Calculations on the reaction SiClI2* → SiClI* + I* on Si-terminated TaSi2(10-12) with harmonic transition-state theory on RPBE//rev-vdW-DF2 (remark: the surface itself rearranges) yield a common logarithm of the rate constant of the back reaction in s⁻¹ per site, at 300 °C and unit coverages of 10.2.
With harmonic transition-state theory on rev-vdW-DF2, we obtain for the reaction H2O* + O* → 2 OH* on Mo/Si-terminated tetragonal MoSi2(110) (remark: this method missed its lab check on barriers) a common logarithm of the rate constant of the back reaction in s⁻¹ per site, at 300 °C and unit coverages of 11.8.
With harmonic transition-state theory on RPBE//rev-vdW-DF2, we obtain for the reaction HCl* → Cl* + H* on Mo(110) precovered with 8.0 N per nm² (1.12 nm² cell) a common logarithm of the rate constant of the back reaction in s⁻¹ per site, at 300 °C and unit coverages of 1.2.
With harmonic transition-state theory on optB88-vdW//rev-vdW-DF2, we obtain for NH$_3$* + O* → NH$_2$* + OH* on the Si-terminated IrSi(011) surface (b < a < c) (remark: the same calculation in rev-vdW-DF2 missed its lab check on barriers; the saddle is mainly another motion than the bond's breaking) a common logarithm of the rate constant of the back reaction in s⁻¹ per site, at 300 °C and unit coverages of 2.3.
With harmonic transition-state theory on optB88-vdW//rev-vdW-DF2, we obtain for the reaction Ti(C2H5)CpCl2* → Ti(C2H4)CpCl2* + H* on Al-terminated Al3Ti(110) (remark: the same calculation in rev-vdW-DF2 missed its lab check on barriers; the barrier may be too low, as DFT didn't follow the whole path; the barrier may be far too high, as the path may not begin at the reactant's lowest pose) a common logarithm of the rate constant of the back reaction in s⁻¹ per site, at 300 °C and unit coverages of 9.0.
With harmonic transition-state theory on rev-vdW-DF2, we obtain for the dissociation of Al(CH$_3$CH(CH$_2$)CH$_3$)2I* into Al(CH$_3$CH(CH$_2$)CH$_3$)2* and I* on Al/Sc-terminated Al$_3$Sc(111) (remark: this method missed its lab check on barriers) a common logarithm of the rate constant of the back reaction in s⁻¹ per site, at 300 °C and unit coverages of 9.9 and a log10 of the reactive sticking coefficient at 300 °C of 0.0.
With harmonic transition-state theory on RPBE//rev-vdW-DF2, we obtain for the reaction Hf(N(CH3)2)2* + H* → Hf(N(CH3)2)* + HN(CH3)2* on Si-terminated HfSi(210) (axes b < c < a) (remark: no saddle was found on the path) a common logarithm of the rate constant of the back reaction in s⁻¹ per site, at 300 °C and unit coverages of 8.0.
With harmonic transition-state theory on r²SCAN+rVV10//rev-vdW-DF2, we obtain for the surface reaction Al(C$_2$H$_5$)$_2$* + TaBr$_5$* ⟶ Al(C$_2$H$_5$)$_2$Br* + TaBr$_4$* on the Al-terminated Al$_3$Ta(110) slab (remark: the same calculation in rev-vdW-DF2 missed its lab check on barriers) a common logarithm of the rate constant of the back reaction in s⁻¹ per site, at 300 °C and unit coverages of -1.2.